compound & space group & case & method & remark & result & lab value \\
\hline
BaAs2 & Pc, No. 7 & - & r2SCAN+rVV10 & - & magnetic moment per atom 0.00 μB per atom & - \\
SnIr2O6 & C2/m, No. 12 & - & r2SCAN+rVV10 & - & average volume per atom 10.9 Å³/atom & - \\
CrSiTe3 (0001) surface & R-3, No. 148 & - & r2SCAN+rVV10 & - & E_vac − E_VBM 5.28 eV & - \\
KAlTe2 & I4/mcm & (110) surface & r2SCAN meta-GGA & may be polar & surface energy σ 0.76 J/m2 & - \\
chalcopyrite CuGaS2 & - & - & HSE06+D3 & - & computed min. direct gap 2.34 eV; computed band gap with SOC 2.33 eV; density ρ 4.50 g cm⁻³; energy relative to the most stable decomposition products -100 meV atom⁻¹ & band gap = 2.54 eV (chalcopyrite, single crystal, 10 K, A-exciton series limit, E parallel c, exciton reflectivity spectra), band gap = 2.4 eV, density = 4.35 g/cm³ (chalcopyrite) \\
Co2Al & P4/mmm & - & r2SCAN meta-GGA & - & computed E_g 0.00 eV & - \\
D019 Mn3Ga (30-31) surface & P6_3/mmc, No. 194 & - & r2SCAN meta-GGA & - & electron work function 4.28 eV & - \\
Sc2MgRh4Ge3 & P-4m2, No. 115 & - & r2SCAN meta-GGA & - & heat of formation -0.74 eV atom⁻¹ & - \\
SrMg2Bi2 & P-3m1, No. 164 & - & HSE06 hybrid DFT & - & computed E_g 1.13 eV & - \\
L12 NbZn3 (111) surface & - & - & DFT (PBEsol) & - & surface energy σ 2.14 J/m2 & - \\
α-ThSi2-type LaGe2 (110) surface & I4_1/amd, No. 141 & - & r2SCAN meta-GGA & - & surface energy σ 0.66 J/m2 & - \\
Ga11CrSe30 & P1, No. 1 & - & r2SCAN+rVV10 & - & modulus of elasticity in shear 14 GPa; Young's modulus (Y) 35 GPa & - \\
Pb3SnO8 & P3_221, No. 154 & - & r2SCAN meta-GGA & - & average volume per atom 16.4 Å³/atom & - \\
SrMn2F6 & P-31m, No. 162 & - & r2SCAN+U & - & computed min. direct gap 3.65 eV & - \\
Al2Se2S & Cc, No. 9 & - & r2SCAN meta-GGA & - & average volume per atom 24.4 Å³/atom & - \\
Ti2InN MAX phase & - & neutral N vacancy (V_N), N-rich & r2SCAN meta-GGA & - & defect formation enthalpy ΔH_f 4.78 eV & - \\
Sr5Ga6O14 & P2_1/c, No. 14 & Sb at the Ga position (Sb_Ga) & r2SCAN, against HSE06's band edges & - & defect donor level below the conduction band edge 2.20 eV; energy separation between the deepest defect level and the nearest band edge 2.22 eV & - \\
CdGa4Sb4S & R3m, No. 160 & - & HSE06 hybrid DFT & - & computed min. direct gap 0.71 eV; computed band gap with SOC 0.47 eV & - \\
Ag3SbSe3 & R3c & (11-20) surface & r2SCAN meta-GGA & on (11−20), next to Ag and Se & H2 dissociation barrier relative to the adsorbed molecule at the r2SCAN level 1.39 eV; r2SCAN H2(g) dissociative chemisorption barrier 1.304 eV; r²SCAN co-adsorption energy of adjacent H2 fragments 0.66 eV; H2 dissociation TS energy (r2SCAN) 1.30 eV & - \\
AgSn2As3 & Cc, No. 9 & - & r2SCAN+rVV10 & - & average volume per atom 27.4 Å³/atom & - \\
CaAu6Ge2 (001) surface & P4/mmm, No. 123 & - & RPBE & - & ΔE_H (RPBE) 0.48 eV & - \\
Mg4CdTe5 & I-4, No. 82 & - & r2SCAN meta-GGA & - & modulus of elasticity in shear 14 GPa; Young's modulus (Y) 37 GPa & - \\
Ba4Mn3TiO12 & R-3m & - & r2SCAN meta-GGA & - & bulk modulus B_0 138 GPa & - \\
MgSiO3 (10-1) surface & C2/c, No. 15 & atoms: as cut, against: GaN & HSE06, as a correction to r2SCAN & - & IP_HSE06 10.64 eV; electron affinity χ calculated with HSE06 4.52 eV & - \\